Computed values

r²SCAN+SOC gives the hafnium zirconium aluminum carbide HfZr$_{2}$AlC (Cmc2$_{1}$) (remark: doubtful: it includes the strain energy of another functional's geometry) a mixing energy relative to Zr$_{3}$AlC and Hf$_{3}$AlC in the Cmcm structure of 0.956 meV atom⁻¹. hybrid DFT (HSE06) gives Zn$_{\mathrm{Al}}$ in Nb-Al compound Nb$_{4}$Al$_{3}$ (Cmmm) (1 in 12) a ΔE$_{sub}$ of 0.3 eV. DFT (r2SCAN) predicts that a (100) slab of Co-Pt-Ni compound CoPt$_{2}$Ni (about 9 Å thick ({110} on the underlying tetragonal axes), with Sn for the outermost Pt) (remark: doubtful) has a work function of 4.4 eV. DFT (r2SCAN) gives the (10-10) facet of Pd-Zn compound PdZn$_{5}$ (P-62m) (12.2 Å film) a work function of 4.0 eV. DFT (PBEsol) gives a neutral Mo-on-Nb antisite in MoNbAs3 (C2/m) (30-atom cell) an electronic DOS in a window of about ±0.4 eV centered on the Fermi energy of 0.462 states/eV per atom. DFT (r2SCAN) gives the (100) facet of Ni-Ag-Cu compound NiAgCu$_{2}$ (I4/mmm) (9.3 Å film) an E$_{surf}$ of 1.6 J/m^2. hybrid DFT (HSE06) gives Y substituting for Sc (6-fold site) in Sc8C3NS3 (R-3m) (1 in 16) an electronic DOS in a window of about ±0.4 eV centered on the Fermi energy of 0.209 states/eV per atom. rSCAN gives the rubidium manganese fluoride Rb$_{2}$MnF$_{5}$ (P4/mmm) (remark: not the ground state) a magnetic moment of 0.5 μB/atom. DD-r²SCANH predicts that Br$_{\mathrm{S}}$ (site 1 of 5) in Cu$_{2}$Ba$_{3}$Cs$_{2}$Sb$_{2}$S$_{10}$ (P-1) (1 in 20) has a calculated largest eigenvalue gap in the neighborhood of the Fermi level of 1.755 eV, a calculated electronic gap between occupied and empty levels of 1.755 eV, a total magnetization of the cell of 1 μ_B and a largest on-site spin moment of 0.456 μ_B. HISS predicts that Al$_{2}$SiO$_{5}$ (Pnnm) has a calculated largest eigenvalue gap in the neighborhood of the Fermi level of 8.011 eV and a calculated electronic gap between occupied and empty levels of 8.011 eV. Experimentally, it has a band gap of 9.2 eV (andalusite, 300 K, normal-incidence specular reflectance). r²SCAN+rVV10 gives a (010)-oriented ZnCu$_{2}$SiO$_{4}$ surface (C2/m) (5.6 Å film) an EA of 3.6 eV. DFT (PBEsol) predicts that In$_{\mathrm{Pd}}$ in Pd-Ga-Al compound PdGa$_{4}$Al (I4/mcm) (1 in 4) (remark: doubtful) has an electronic DOS in a window of about ±0.4 eV centered on the Fermi energy of 0.294 states/eV per atom.